PdAuCuIn in Pmmm was studied in DFT (r2SCAN), where its lattice parameter along the a axis equals 3.863 Å, its b equals 3.961 Å, its lattice constant c equals 4.187 Å, its volumetric mass density equals 12.49 g/cm^3 and its ⟨d_NN⟩ equals 2.766 Å.
Within mBEEF, Rh7Ga in Fm-3m (+2.4% uniaxial strain along [001]) is found to have an atomic volume of 13.6 Å^3/atom.
AlB2-type HfB2 in P6/mmm (-1% uniaxial strain along [1-100]) was studied in DFT (r2SCAN), where its lattice parameter along the a axis equals 3.113 Å, its lattice constant c equals 3.490 Å, its volumetric mass density equals 11.29 g/cm^3, its ⟨d_NN⟩ equals 2.028 Å, its minimum first-shell distance around Hf equals 2.502 Å and its maximum first-shell Hf–neighbour separation r_max equals 2.512 Å. In experiments on unstrained HfB2 (P6/mmm), the density is 11.2 g/cm³ (ceramic, bulk density). In experiments on unstrained HfB2 (ZrB2 type, hexagonal, P6/mmm), a = 3.141, c = 3.47 Å (X-ray diffraction).
NiAl4Ga in P4/mmm was studied in DFT-PBEsol, where its ΔE_f equals -0.26 eV per atom.
ordered MgS0.5Te0.5 in R-3m was studied in DFT-PBEsol, where its atomic volume equals 21.4 Å^3/atom.
Within SevenNet-l3i5 (machine-learned potential), Nb3Cu2 in I4/mmm (remark: without LO-TO splitting) is found to have a maximum zone-center phonon frequency (no LO-TO splitting) of 212 cm-1.
In3AlP2As2 in P3m1 (-4.5% uniaxial strain along [1-100], other dimensions held) was studied in hybrid DFT (HSE06), where its lowest zone-center optical phonon frequency (negative if imaginary) equals 36.63 cm-1.
Within r²SCAN+D3(BJ)-ATM+SOC, SrCaAu2Sn2 in P-3m1 is found to have an atomic volume of 24.9 Å^3/atom.
Al2NP in Cm was studied in SCAN, where its CBM effective mass equals 0.41 m_e.
Zr2ZnAl in Cmmm was studied in DFT-PBEsol, where its density of states within about 0.2 eV of the Fermi energy equals 0.706 states/eV per atom, its average v_F equals 3.507 10⁵ m/s, its Voigt–Reuss–Hill shear modulus equals 47.90 GPa, its aggregate Young's modulus Y (VRH) equals 125.5 GPa, its Drude plasma energy ħω_p averaged over directions equals 4.164 eV and its directionally averaged resistivity–mean free path product equals 12.51 10⁻¹⁶ Ω m².
HgCN2 in R-3m was studied in DFT-PBEsol (remark: doubtful), where its ε_∞ (isotropic average) equals 6.971 and its static refractive index n(0) averaged over directions equals 2.640.
Nb5AlC2 in P-6m2 was studied in DFT (r2SCAN), where its ΔE_f equals -0.47 eV per atom.